Simulation summary

baddeleyite (ZrO2), O-O pair (O_i–O_i), charge +1, spin 1/2, about C1 symmetry, nucleus: Zr with 8 O at 2.05 to 2.83 Å, 2.83 Å from the atom with the most spin by DD-PBE0 on HSE06 geometries -> quadrupole coupling eQVzz/h of ⁹¹Zr -35.9 MHz, net spin on the atom (in its Voronoi cell) -0.002 electrons
HfZrO4 (Pc), C on O's site next to a vacancy of O, polar orthorhombic phase, Hf and Zr in alternate (001) planes, charge +1, spin 1/2, on the O site with 2 Hf and 2 Zr at a mean 2.19 Å and the O site with 2 Hf and 2 Zr at a mean 2.19 Å, about C1 symmetry, nucleus: Zr with 6 O at 2.06 to 2.28 Å and 1 C at 2.32 Å, 2.32 Å from the atom with the most spin by HSE06 (remark: this charge is never the stable one) -> quadrupole coupling eQVzz/h of ⁹¹Zr -13.8 MHz, field-gradient asymmetry η 0.72, net spin on the atom (in its Voronoi cell) 0.051 electrons, net s spin on the atom (in its PAW sphere) 0.009 electrons, net p spin on the atom (in its PAW sphere) 0.004 electrons, net d spin on the atom (in its PAW sphere) 0.030 electrons